the gas-phase dissociation SnCl2(NMe2)2⁺ → SnCl(NMe2)2⁺ + Cl | ωB97M-V//ωB97X-D3(BJ) (remark: not checked against measurements; a ground state's spin is unsure) | dissociation energy at 0 K: 2.85 eV
oxygen vacancy in amorphous Ga–Zn–O (Ga:Zn = 1:1), sample-averaged value | HISS + transition-state theory with r2SCAN prefactors (remark: a learned potential made the glass; not checked against measurements) | activation energy of the defect's diffusivity (charge +2, 100 to 400 °C): 1.99 eV
one Cs atom on free-standing monolayer h-BN with a six-atom hole (one ring) whose 6 rim atoms each carry one H | rev-vdW-DF2 on r2SCAN+rVV10 geometries (remark: the same calculation in r2SCAN+rVV10 missed its lab check) | binding energy (at its deepest site, against the free atom, positive if bound): 0.30 eV | energy relative to the free atom (at the transition state for passing through): 2.34 eV | energy relative to an adatom on the pristine sheet (at its deepest site): 0.00 eV | energy relative to an adatom on the pristine sheet (at the transition state for passing through): 2.64 eV
amorphous In-Zn-O with In:Zn = 1:3, Zn atom (neighbours O at 1.97, 1.99 and 2.03 Å; H at 1.59 Å; nearest metal Zn at 2.75 Å; 1.59 Å from the defect) at an O vacancy holding one H (charge -1; as H on metal; the missing O was bonded to 1 In and 3 Zn; nearest metals Zn at 1.5 Å, Zn at 1.7 Å, Zn at 1.8 Å, Zn at 2.6 Å and Zn at 2.9 Å) | r2SCAN (remark: such values missed their lab check; a learned potential made the glass; metals trap two of the electrons, and in HSE06 such forms are almost never as stable as charge +1) | quadrupole coupling C_Q of ⁶⁷Zn: -22.9 MHz | field-gradient asymmetry η: 0.17
gas-phase ion-pair formation e⁻ + IrMe(CO)3 → Ir(CO)3⁻ + CH3⁺ + e⁻ | r2SCAN-D4//ωB97X-D3(BJ) (remark: not checked against measurements) | thermochemical threshold energy at 0 K: 10.00 eV
Si vacancy with added 2 H near the interface of HfO2/SiO2 on Si0.75Ge0.25(001) strained to Si, 3.1 Å into Si₀.₇₅Ge₀.₂₅ from interface 1 (top (001) face of Si₀.₇₅Ge₀.₂₅, in contact with SiO₂) | HSE06 (remark: one site in one model; shallow levels aren't counted) | stable charge with the Fermi level at the VBM of Si0.75Ge0.25: 0.00 e | stable charge with the Fermi level at the CBM of Si0.75Ge0.25: -1 e
a-Ga₂O₃, O atom (bonded to 3 Ga; 3.66 Å from the defect) at an O vacancy (charge 0; the missing O was bonded to 3 Ga; nearest metals Ga at 1.6 Å, Ga at 1.6 Å, Ga at 3.0 Å, Ga at 3.1 Å and Ga at 3.8 Å) | r2SCAN (remark: not checked against measurements; a learned potential made the glass; with the core hole its sign may differ) | initial-state O 1s binding-energy shift (relative to its element's mean in the defect-free film): -0.72 eV | initial-state O 1s binding-energy shift (relative to the same atom without the defect): -0.20 eV
bare Co(0001), surface Co atom (bonded to 9 Co, and to C of the adsorbate; level with the adsorbate-free surface's top heavy atom; one of 5 alike) beside reacted Pt(MeCp)Me3 (split into C7H10Pt (on Co) and 2 × CH3 (on Co)), coverage 1.19 per nm² | r2SCAN ΔSCF on r2SCAN+rVV10 geometries (remark: its lab check passed, but had no case like this; its calibration, in a metal, may not carry over; other products may be lower; about the mean of a spin-split line) | core-level Co 2p3/2 binding energy (from the Fermi level, calibrated to one measured line): 778.34 eV
amorphous indium gallium zinc oxide with an atomic ratio of In:Ga:Zn = 1:1:2, O atom (bonded to 2 In, 1 Ga and 1 Zn; 3.96 Å from the defect) at interstitial H (charge +1; as a hydroxyl; nearest metals Ga at 2.3 Å, Zn at 2.4 Å, Zn at 2.5 Å, Zn at 2.6 Å and In at 3.1 Å) | HSE06 on r2SCAN geometries (remark: such values missed their lab check; a learned potential made the glass) | quadrupole coupling C_Q of ¹⁷O: 4.02 MHz
fragmentation of adsorbed SiF₃CH₃ into CH₃ and SiF₃ adspecies on Si-terminated NiSi₂(111) | rev-vdW-DF2 | C-Si distance in the transition state (breaking bond): 2.19 Å | magnitude of the transition state's imaginary frequency (rigid slab): 402 cm-1 | net Bader charge on the adsorbate in the transition state: -0.28 e | zero-point correction to the forward barrier: -0.05 eV
gaseous Mo(OMe)3⁻, triplet, anion of: trimethoxomolybdenum | r2SCAN-D4//ωB97X-D3(BJ) | electronic energy of the quintet relative to the triplet: 0.11 eV
polar orthorhombic (Pca21) ZrO₂ with Ba on 6.25% of the cation sites and compensating vacancies on 3.12% of the O sites, (001) film, +2% epitaxial strain, one Zr₃₀Ba₂O₆₂ SQS supercell | HSE06 on r2SCAN+rVV10 geometries (remark: not checked against measurements) | calculated band gap (counting any defect levels): 5.11 eV
amorphous Si₃N₄ surface carrying 4.3 × 10¹⁴ NH₂/cm² and 4.3 × 10¹⁴ NH/cm², band of the rock of NH2 bonded to Si (the lower in wavenumber of 2 such; 4 modes per cell), simulation cell of 1.2 nm² | PBEsol (remark: not checked against measurements; one small patch, and a learned potential made the glass; rough, from few k-points) | infrared intensity (per cell, summed over both in-plane directions): 610 km/mol
unsupported 6-cation-layer (001) slab cleaved from ferroelectric o-Hf₀.₅Zr₀.₅O₂ (Pca21), polar axis c, Hf and Zr in alternate planes, at +3% biaxial strain, with 1 × (OH⁻ added on the positive face and H⁺ added on the negative face) per 28 Å² cell | one-shot HSE06 on r2SCAN+rVV10 orbitals and geometries (remark: not checked against measurements; includes the effect of the field from its faces' net charge) | excess energy per surface area (mean of both faces, relative to the equally strained crystal and free H2O at 0 K): 1.177 J/m² | energy relative to the bulk monoclinic (P21/c) phase without strain and free H2O at 0 K: 489.1 meV per cation
AlN (aluminum nitride) in No. 186, ordered alloy with Sc substituting for 1 of 6 Al atoms, wurtzite, charge-neutral Al₅ScN₆ supercell, space group P31m, uniaxial tension along [0001], other stress components relaxed | HSE06 on r2SCAN geometries (remark: on a coarse k-mesh that may miss the band edges) | band gap (from the highest filled to the lowest empty level, so zero if the guest adds carriers, at r2SCAN's highest stress): 4.03 eV
bilayer of α-In2Se3-type Ga2Se3 (fourfold side down) in AbBcA BcCaB stacking, sites labeled bottom to top, uppercase for anions and lowercase for cations | LDA (remark: not checked against measurements; rough, as the gap is nearly or fully closed) | valence band maximum relative to the vacuum above: -6.169 eV | conduction band minimum relative to the vacuum above: -6.104 eV
zinc blende gallium arsenide in No. 216, phosphorus substitutional on gallium (P_Ga), total magnetization (μB): 0 for q = +2, 1 for q = +1 | r2SCAN | mass-weighted displacement ΔQ between the charge states (+2/+1): 2.08 amu^½ Å | largest displacement of an atom between the charge states (+2/+1): 0.10 Å
reduced-density amorphous InGaZnO₄ (ρ = 5.53 g cm⁻³), Ga atom (bonded to 4 O; 3.05 Å from the defect) at an O vacancy holding one H (charge +1; as H on metal; the missing O was bonded to 1 Ga and 2 Zn; nearest metals Ga at 1.7 Å, Zn at 2.0 Å, Ga at 3.0 Å, Zn at 3.1 Å and Ga at 3.7 Å) | LAK on r2SCAN geometries (remark: such values missed their lab check; a learned potential made the glass) | quadrupole coupling C_Q of ⁷¹Ga: 12.1 MHz
gaseous Ni(CO)2(CNMe), name: dicarbonyl(methyl isocyanide)nickel | ωB97X-D3(BJ) | Hirshfeld charge on the Ni atom: -0.04 e | Hirshfeld charge on each carbonyl ligand: -0.05 e | Hirshfeld charge on the methyl isocyanide ligand: 0.14 e
(0001) face of ruthenium with 25% of its hcp hollows filled by oxygen in a 2×2 superstructure, C atom (bonded to 3 H and Al; one of 2 alike) of intact adsorbed AlMe2(OiPr), θ = 0.99 nm⁻² | RPBE ΔSCF on r2SCAN+rVV10 geometries (remark: not checked against measurements) | core-level C 1s binding-energy shift (relative to C bonded to 3 H and Al in gaseous AlMe2(OiPr), after adding the adsorbate-free surface's work function): -1.74 eV
free-standing (101) slab of tetragonal (P42/nmc) Hf₀.₅Zr₀.₅O₂ with 6 cation layers, indexed on a 3.6 × 3.6 × 5.2 Å cell, Hf and Zr in alternate planes, bare, doped with 2 La for Hf and 1 O vacancy per 45 Å² cell, dopants in the outermost cation layer | LDA on r2SCAN+rVV10 geometries (remark: the same calculation in r2SCAN+rVV10 missed its lab check; the doped film is only metastable; includes the doped film's leaving its phase with the dopants in the middle) | segregation energy from the film's middle (negative if favorable): -0.823 eV per La
interstitial H near the amorphous-SiO₂-on-amorphous-InGaZnO₄ interface (model 2), within amorphous InGaZnO₄, 5.0 Å off interface 1, attached to 1 O in charge state q = +1, to 2 In in charge state q = -1 | TASK (remark: one site in one model; one charge is only metastable; the glass itself may hold the carrier; the same calculation in HSE06 missed its lab check) | transition level above valence band of amorphous InGaZnO4 (+1/-1): 2.60 eV
clean TiN(100), F atom (bonded to Ti of the surface) of adsorbed atomic F, θ = 0.86 nm⁻² | r2SCAN on r2SCAN+rVV10 geometries | Bader charge of F (ground state): -0.70 e | Bader charge of F (with the core hole, counting its charge): -0.01 e | adsorbate's gain of Bader electrons with the core hole (which overstates the charge transfer): 0.31
abstraction reaction SiH₂Cl₂ + CH₃ → SiHCl₂ + CH₄ in the gas phase | CCSD(T)//ωB97X-D3(BJ) (remark: the same calculation in ωB97M-V missed its lab check on activation energies) | activation enthalpy at 298 K (from separated reactants, doublet path): 31.6 kJ/mol